Q: What does r²SCAN+SOC give for a (0001)-oriented In3 Rh2 surface (space group #164) (16.4 Å slab)?
A: The surface energy is 1.02 J/m2.

Task: estimate the DFT (r2SCAN) result for the (001) surface of InRhO3 (space group Pnma) (10.5 Å film).
Answer: surface energy 1.65 J/m2

Task: estimate the DFT (PBEsol) result for the (100) surface of PbSe2 (space group I4/mcm) (6.4 Å film).
Answer: surface energy 0.38 J/m2

Task: estimate the DFT (PBEsol) result for a (0 0 1)-oriented Ba2 O4 V1 surface (space group #139) (19.9 Å slab).
Answer: surface energy 0.36 J/m2

Task: estimate the DFT (r2SCAN) result for a (1 0 0)-oriented Co7 Ir1 Ni2 surface (space group #12) (12.5 Å slab).
Answer: surface energy 2.62 J/m2

Task: estimate the PET-OMAD-S (machine-learned potential) result for a (1 0 0)-oriented Ca1 Ir1 Sn3 surface (space group #107) (7.1 Å slab) (remark: doubtful: the cells may differ in a second way, such as a distortion that only some of them made, so their differences needn't come from the stated change).
Answer: surface energy 0.71 J/m2

Task: estimate the DFT (r2SCAN) result for a (0 1 0)-oriented Rh6 Sc1 Zr5 surface (space group #65) (20.7 Å slab).
Answer: surface energy 1.52 J/m2

Q: What does vdW-DF-cx give for a (1 0 0)-oriented O4 Ta1 Y1 surface (space group #109) (10.4 Å slab) (remark: doubtful: it includes the strain energy of another functional's geometry)?
A: The surface energy is 1.07 J/m2.